Calculated properties

With a mean-field microkinetic model on optB88-vdW//rev-vdW-DF2 (worse than guessing on published processes), we obtain for thermal ALD of Mo on Mo(321) from MoO2I2, then B2H6 (doses: 10 Pa for 2 s then 100 Pa for 10 s, with 5 s purges) (remark: this model missed its lab check; every site acts as a step edge in the model; saturation is unsure, as dense layers rebuild the surface; no growth of Mo, with solid B favoured; that may be false, as this functional puts deposition too far uphill) a net growth per cycle (GPC) of Mo at 400 °C of 0.00 atoms/nm².
Calculations on thermal ALD, film: Mo3Si, starting surface: Mo3Si(110), Si-terminated, pulse sequence: Mo(CO)6, SiH2Cl2 (doses: 10 Pa for 2 s then 100 Pa for 10 s, with 5 s purges) with a mean-field microkinetic model on RPBE//rev-vdW-DF2 (worse than guessing on published processes) (remark: this model missed its lab check; growth from the precursor alone may be false; the model has no sink for the precursor's carbon, so any that stays limits growth; no growth of Mo3Si; that may be false, as this functional puts deposition too far uphill) yield a net growth per cycle (GPC) of Mo at 400 °C of 0.00 atoms/nm² and a net growth per cycle (GPC) of Si at 400 °C of 0.00 atoms/nm².
Calculations on the thermal ALD cycle MoCl5 → purge → Si2Cl6 → purge → H2 → purge for MoSi2 on Si-terminated MoSi2(112) of the tetragonal phase (doses: 10 Pa for 2 s then 100 Pa for 10 s then 100 Pa for 10 s, with 5 s purges) with a mean-field microkinetic model on rev-vdW-DF2 (worse than guessing on published processes) (remark: this model missed its lab check; some by-products' volatility is assumed; saturation is unsure, as dense layers rebuild the surface; no growth of MoSi2, with solid MoCl2 favoured; that may be false, as this functional puts deposition too far uphill; not yet steady) yield a net growth per cycle (GPC) of Mo at 100 °C of 0.00 atoms/nm² and a net growth per cycle (GPC) of Si at 100 °C of -0.013 atoms/nm².